| Crystal | System | Method | Remark | Segregation energy at the most stable site, relative to a substitutional site in bulk Cu (negative = favorable segregation) [eV] |
|---|---|---|---|---|
| Mo at the Σ27 (115) symmetric tilt grain boundary (tilt axis [1-10]) in fcc Cu | 1.00 nm² per solute atom | DFT (r2SCAN) | this method missed its lab check | -0.46 |
| Au at the metal/ceramic-type coincidence boundary joining Cu(111) to the Si-terminated (111) face of 3C-SiC | 0.72 nm² of interface per solute atom, surface cell ratio 13:9, relative rotation 13.9°, residual SiC strain -1.4% / -1.4% | DFT (PBEsol) | not checked against measurements; an idealized interface, with no sites tried inside the SiC | -0.33 |